Calculated properties

RhTeI (F-43m); r2SCAN+D4; mass density: 6.77 g/cm^3; signed distance to the hull of all other phases (positive above): -22 meV atom⁻¹
MnNiH (P4/mmm); DFT (r2SCAN); largest atomic magnetic moment: 3.28 μB; μ0M: 0.00 T; unsigned degree of spin polarisation at EF: 0.0 %; energy of the lowest non-ferromagnetic order relative to the ferromagnetic state: -31.5 meV per magnetic atom
monoclinic KBiFe2O5; r2SCAN+U; heat of formation: -1.67 eV atom⁻¹
Ag4P2O7 (P1); DFT (r2SCAN); net magnetic moment μ: 0.00 μB/atom
Li2FeBr4 (Cmmm); DFT (r2SCAN); volume: 23.2 Å³ per atom
iron(III) oxyhydroxide (Pm); r2SCAN+rVV10; largest atomic magnetic moment: 3.62 μB; μ0M: 0.00 T; energy of the lowest non-ferromagnetic order relative to the ferromagnetic state: -349 meV per magnetic atom [observed: FeO(OH) (α (goethite), Pnma): ordered moment 4 μB (for Fe); FeO(OH) (α, goethite, Pnma): saturation magnetisation 0.0025 T (298 K, approximate, weak ferromagnetism of antiferromagnet)]
calcium hexafluoroplumbate(IV) (R-3); DFT (PBE); heat of formation: -2.68 eV atom⁻¹
Ba2OTe (C2/c); hybrid DFT (HSE06); net magnetic moment μ: 0.00 μB/atom